Task: estimate the DFT (PBEsol) result for orthorhombic CoMoB2 in #62.
Answer: ΔE_f -0.5 eV/atom

Q: What does DFT (PBEsol) give for rhombohedral BiCsSSe in #160?
A: The electron band mass is 0.19 m₀.

Q: What does SevenNet-l3i5 (machine-learned potential) give for orthorhombic In2BSbAs2 in #44 (remark: without LO-TO splitting)?
A: The top zone-centre optical mode is 491 cm-1.

Task: estimate the rVV10 result for trigonal NbMoSe2Te2 in #156.
Answer: N(E) within ~0.2 eV of E_F 0.602 states/eV per atom

Q: What does r2SCAN+D4 give for orthorhombic BaP2O4H4 in #68 (+1% uniaxial strain parallel to [001])?
A: The orientationally averaged effective hole mass (harmonic average) is 1.511 m₀.

Task: estimate the HSE06 hybrid DFT result for hexagonal PdTi6Se2 in #189.
Answer: elastic stiffness constant C33 225.3 GPa, elastic stiffness constant C44 81.87 GPa, Poisson's ratio ν_H in the Hill approximation 0.280, longitudinal sound velocity v_l (polycrystalline) 6.256 km s⁻¹, isotropic aggregate V_S 3.456 km s⁻¹ and θ_D from the mean sound velocity 454.9 K

Q: What does MACE-MPA-0 (machine-learned potential) give for tetragonal AlAu2Cu5 in #139?
A: The ΔE_f is -0.1 eV/atom.

Q: What does r2SCAN+rVV10 give for VPt3S8 in C2/m?
A: The total magnetic moment per atom is 0.1 μB per atom.